Compound  Symmetry  System  Method  Result
ordered In0.4Ga0.6As0.6Sb0.4  Cm, No. 8  -  HSE06  computed widest gap near the Fermi level 0.316 eV; computed gap between filled and empty levels 0.316 eV
ordered Rb0.8K0.2I  Immm, No. 71  neutral interstitial H atom (H_i), 30-atom cell  HSE06  computed widest gap near the Fermi level 2.904 eV; computed gap between filled and empty levels 2.904 eV; net spin moment of the cell 1 μB
germanium(IV) nitride  P31c, No. 159  -  TASK  computed widest gap near the Fermi level 3.551 eV; computed gap between filled and empty levels 3.551 eV
ordered Mg0.75Zn0.25O  R3m, No. 160  N on the O site (N_O) (site 1 of 8), 4.17% N  HSE06  computed widest gap near the Fermi level 2.504 eV; computed gap between filled and empty levels 0.836 eV; net spin moment of the cell 1 μB; largest spin moment on one atom 0.453 μB